First-principles data

* Ca2CuGa3Al4 (P-4m2), neutral Ga vacancy (5-fold site), 30-atom cell, from the pure elements: r2SCAN meta-GGA formation enthalpy 1.7 eV
* ilmenite-type NaMnCl3, neutral native chlorine interstitial, 30-atom cell, from the pure elements: PET-OMat-S (machine-learned potential) formation enthalpy 0.2 eV
* In2GaAl5N8 (Cm), neutral Ga interstitial, 32-atom cell, from the pure elements: DFT-LDA (remark: doubtful: it includes the strain energy of another functional's geometry) formation enthalpy 6.9 eV
* magnesium bismuth oxide MgBiO3 (R-3), neutral lithium in an interstitial position, 70-atom cell, from the pure elements: DFT (PBEsol) formation enthalpy -2.0 eV
* mercury sulfide HgS (P4_2/mnm), neutral sulfur on the mercury site, 32-atom cell, Hg-rich: r2SCAN+D4 (remark: doubtful: it includes the strain energy of another functional's geometry) formation enthalpy 2.4 eV
* Ti-Al compound Ti6Al7 (R-3m), neutral missing titanium atom (16-fold site), 52-atom cell, Ti-rich: r2SCAN meta-GGA formation enthalpy 2.8 eV
* In4Al3AsSb6 (Cm), neutral native arsenic interstitial, 42-atom cell, from the pure elements: DFT (PBEsol) formation enthalpy 1.7 eV
* Pt2Ni3CuAl6 (Amm2), neutral Ni-on-Al antisite (next to 6 Al, 2 Cu, 2 Ni and 4 Pt), 24-atom cell, from the pure elements: DFT (PBEsol) formation enthalpy 0.8 eV
* yttrium oxide Y3O (P6_322), neutral carbon in an interstitial position, 24-atom cell, Y-rich: r2SCAN+D3(BJ) formation enthalpy -0.8 eV
* palladium nickel germanide Pd3Ni5Ge4 (Pm), neutral missing nickel atom (next to 5 Ge, 4 Ni and 4 Pd), 24-atom cell, from the pure elements: DFT (PBEsol) formation enthalpy 0.8 eV
* Y6As2PTe3 (P-1), neutral phosphorus on the arsenic site, 36-atom cell, from the pure elements: HSE06 hybrid DFT (remark: doubtful: it includes the strain energy of another functional's geometry) formation enthalpy -0.2 eV
* HfFe5 (F-43m), neutral Hf-on-Fe antisite (16-fold site), 24-atom cell, Fe-rich: MACE-MPA-0 (machine-learned potential) formation enthalpy -0.1 eV
* Ru-Co-Ni-Al compound Ru2CoNi2Al3 (R3m), neutral missing cobalt atom, 32-atom cell, from the pure elements: r2SCAN+rVV10 (remark: doubtful: it includes the strain energy of another functional's geometry) formation enthalpy 1.3 eV
* yttrium copper silicide YCuSi (P4/nmm), neutral missing silicon atom, 24-atom cell, from the pure elements: r2SCAN meta-GGA formation enthalpy 3.0 eV
* La-Rh-Ga compound LaRhGa (P6_3/mmc), neutral missing lanthanum atom, 24-atom cell, from the pure elements: HSE06 hybrid DFT (remark: doubtful: it includes the strain energy of another functional's geometry) formation enthalpy 3.8 eV
* Sr-Mg-Zn compound Sr3Mg9Zn2 (Immm), neutral magnesium on the zinc site, 42-atom cell, from the pure elements: HSE06 hybrid DFT (remark: doubtful: it includes the strain energy of another functional's geometry) formation enthalpy 0.3 eV
* Ta3Au2 (I4/mmm), neutral Au vacancy, 25-atom cell, Ta-rich: DFT (PBEsol) formation enthalpy 1.5 eV
* calcium tin selenide CaSn3Se4 (Cmmm), neutral missing tin atom (site 2 of 2), 32-atom cell, from the pure elements: rSCAN (remark: doubtful: it includes the strain energy of another functional's geometry) formation enthalpy 0.8 eV
* Pb7Se3Te4 (Cm), neutral missing selenium atom (site 2 of 3), 42-atom cell, from the pure elements: r2SCAN meta-GGA formation enthalpy 2.6 eV
* Mg4TiSiO8 (C2/m), neutral native oxygen interstitial, 28-atom cell, from the pure elements: HSE06 hybrid DFT (remark: doubtful: it includes the strain energy of another functional's geometry) formation enthalpy 1.4 eV
* magnesium cadmium zinc telluride MgCdZn8Te10 (P1), neutral hydrogen in an interstitial position, 40-atom cell, from the pure elements: HSE06 hybrid DFT (remark: doubtful: it includes the strain energy of another functional's geometry) formation enthalpy 2.3 eV
* La-Sc-Ni compound LaScNi10 (Pmmm), neutral missing nickel atom (site 2 of 5), 24-atom cell, from the pure elements: r2SCAN meta-GGA formation enthalpy 1.5 eV
* barium manganese platinum oxide BaMnPtO6 (P312), neutral platinum on the manganese site, 54-atom cell, from the pure elements: DFT (PBEsol) formation enthalpy 3.8 eV
* V3Ru (Fm-3m), neutral Ru vacancy, 32-atom cell, Ru-rich: HSE06 hybrid DFT (remark: doubtful: it includes the strain energy of another functional's geometry) formation enthalpy 5.5 eV
* Ta-Cr compound Ta3Cr (P4/mmm), neutral boron in an interstitial position, 32-atom cell, Cr-rich: BLYP (remark: doubtful: it includes the strain energy of another functional's geometry) formation enthalpy 0.4 eV
* Mn-Sn compound MnSn4 (Fmmm), neutral oxygen in an interstitial position, 30-atom cell, Mn-rich: DFT (PBEsol) (remark: doubtful: a reported test of magnetic order or of stability may not show what is said of it) formation enthalpy -0.8 eV
* Ba-Zn-Bi compound BaZn2Bi2 (I4/mmm), neutral native barium interstitial, 25-atom cell, from the pure elements: optPBE-vdW (remark: doubtful: it includes the strain energy of another functional's geometry) formation enthalpy 2.3 eV
* Ga3Al3As2Sb4 (Pm), neutral missing aluminum atom (site 3 of 3), 24-atom cell, from the pure elements: DFT (PBEsol) (remark: doubtful) formation enthalpy 2.3 eV
* Hf2CN (R3m), neutral N vacancy, 28-atom cell, from the pure elements: r2SCAN+SOC (remark: doubtful: it includes the strain energy of another functional's geometry) formation enthalpy 4.5 eV
* Zr2TiGeO8 (C222), neutral missing zirconium atom, 48-atom cell, from the pure elements: DFT-LDA (remark: doubtful: it includes the strain energy of another functional's geometry) formation enthalpy 16.4 eV
* calcium lanthanum selenide CaLaSe2 (P4/mmm), neutral calcium on the lanthanum site, 32-atom cell, from the pure elements: r2SCAN+SOC (remark: doubtful: it includes the strain energy of another functional's geometry) formation enthalpy -0.2 eV
* rubidium silver gold hydride Rb2AgAuH6 (I4/mmm), neutral missing rubidium atom, 40-atom cell, from the pure elements: MACE-MPA-0 (machine-learned potential) formation enthalpy 1.8 eV